First-principles data

At the r2SCAN meta-GGA level, intermetallic Sc3Mn2Ga6 in Pnma shows a Drude plasma energy ħΩ_p of 0.97 eV, a Fermi-surface rms average of vF of 1.21 ×10⁵ m/s, a bulk resistivity × electron mean free path of 68.8 ×10⁻¹⁶ Ω m², a lowest plasma frequency ωp of 0.86 eV, a maximum Drude plasma frequency of 1.09 eV and a resistivity–mean free path product along the best axis of 57.1 ×10⁻¹⁶ Ω m².
According to r2SCAN meta-GGA, Ti12ZnIn3 in P4/mmm has a Drude plasma energy ħΩ_p of 2.59 eV, a Fermi-surface rms average of vF of 2.73 ×10⁵ m/s, a bulk resistivity × electron mean free path of 22.1 ×10⁻¹⁶ Ω m², a lowest plasma frequency ωp of 2.42 eV, a maximum Drude plasma frequency of 2.68 eV and a resistivity–mean free path product along the best axis of 20.4 ×10⁻¹⁶ Ω m².
At the r2SCAN meta-GGA level, the calcium nickel germanide Ca3Ni2Ge3 in Cmcm shows a Drude plasma energy ħΩ_p of 3.39 eV, a Fermi-surface rms average of vF of 3.63 ×10⁵ m/s, a bulk resistivity × electron mean free path of 17.4 ×10⁻¹⁶ Ω m², a lowest plasma frequency ωp of 2.55 eV, a maximum Drude plasma frequency of 4.57 eV and a resistivity–mean free path product along the best axis of 10.3 ×10⁻¹⁶ Ω m².
At the r2SCAN meta-GGA level, Ti4W2C3As3 in C2/c shows a Drude plasma energy ħΩ_p of 2.64 eV, a Fermi-surface rms average of vF of 3.45 ×10⁵ m/s, a bulk resistivity × electron mean free path of 26.9 ×10⁻¹⁶ Ω m², a lowest plasma frequency ωp of 2.40 eV, a maximum Drude plasma frequency of 2.83 eV and a resistivity–mean free path product along the best axis of 24.5 ×10⁻¹⁶ Ω m².